V_Si near the interface of SiO2 on strain-relaxed Si0.75Ge0.25(001), z = 7.9 Å into Si0.75Ge0.25, with z = 0 at interface 1, site surrounded by 1 Ge and 3 Si nearest neighbours by HSE06 hybrid DFT (remark: one site in one model; one charge is only metastable; this method missed its lab check) => vertical trap level above EV of Si0.75Ge0.25, charge state +2 → +1 -0.15 eV, ionic relaxation energy in charge state +1 after a vertical transition from charge state +2 0.15 eV, vertical trap level above EV of Si0.75Ge0.25, charge state +1 → +2 -0.48 eV, ionic relaxation energy in charge state +2 after a vertical transition from charge state +1 0.18 eV, configuration coordinate displacement ΔQ for the +2/+1 transition 3.7 amu^½ Å